Task: estimate the r2SCAN with HSE06 band edges result for Na_Ba in KBaYSi2O7 (#14) (Δμ at the growth limit of lowest defect ΔHf) (remark: further charges may be stable).
Answer: defect formation enthalpy with the Fermi energy at midgap -0.25 eV

Task: estimate the r2SCAN+rVV10 with HSE06 band edges result for Zr_Bi in bismuth(V) fluoride (#87) (μi fixed by the host's decomposition phases).
Answer: defect formation enthalpy with the Fermi energy at midgap 1.99 eV

Task: estimate the r2SCAN with HSE06 band edges result for Mg_Ga in BaGaF5 (#19) (Δμ at the growth limit of lowest defect ΔHf) (remark: further charges may be stable).
Answer: defect formation enthalpy with the Fermi energy at midgap -0.80 eV

Q: What does r2SCAN with HSE06 band edges give for Si_Al in Al2Si2O7 (#15) (Δμ at the growth limit of lowest defect ΔHf)?
A: The defect formation enthalpy with the Fermi energy at midgap is 0.58 eV.

Task: estimate the r2SCAN with HSE06 band edges result for Cl_O in lithium metatantalate (#62) (Wyckoff 8d, x = 0.2, y = 0.6, z = 0.71, optimal growth conditions for forming this defect) (remark: further charges may be stable).
Answer: defect formation enthalpy with the Fermi energy at midgap 0.97 eV

Q: What does r2SCAN with HSE06 band edges give for Fe_Sr in cubic strontium titanium oxide (#221) (Δμ at the growth limit of lowest defect ΔHf) (remark: The perfect crystal gains by a distortion that a defect or a carrier set off in another calculation, so it is probably unstable at 0 K, and these numbers are for the undistorted form)?
A: The defect formation enthalpy with the Fermi energy at midgap is 0.73 eV.

Task: estimate the r2SCAN with HSE06 band edges result for Al_Ge in tetragonal germanium oxide (Δμ at the growth limit of lowest defect ΔHf) (remark: further charges may be stable).
Answer: defect formation enthalpy with the Fermi energy at midgap 0.45 eV

Task: estimate the r2SCAN with HSE06 band edges result for Ge_Hf in Hf3GeO8 (#215) (Δμ at the growth limit of lowest defect ΔHf).
Answer: defect formation enthalpy with the Fermi energy at midgap 1.48 eV

Task: estimate the r2SCAN with HSE06 band edges result for Hf_Ba in Ba2Hf3O8 (#12) (Δμ at the growth limit of lowest defect ΔHf).
Answer: defect formation enthalpy with the Fermi energy at midgap -0.88 eV

Q: What does r2SCAN with HSE06 band edges give for Ga on Na's site in Na2Ga2GeO6 (C2/m) (in the growth that favours it most) (remark: further charges may be stable)?
A: The defect formation enthalpy with the Fermi energy at midgap is 1.09 eV.

Q: What does r2SCAN with HSE06 band edges give for K_Ba in double perovskite barium yttrium tantalate (#225) (Δμ at the growth limit of lowest defect ΔHf) (remark: The perfect crystal gains by a distortion that a defect or a carrier set off in another calculation, so it is probably unstable at 0 K, and these numbers are for the undistorted form)?
A: The defect formation enthalpy with the Fermi energy at midgap is -0.59 eV.

Task: estimate the r2SCAN with HSE06 band edges result for As_Si in X2-yttrium monosilicate (#15) (Δμ at the growth limit of lowest defect ΔHf).
Answer: defect formation enthalpy with the Fermi energy at midgap 0.51 eV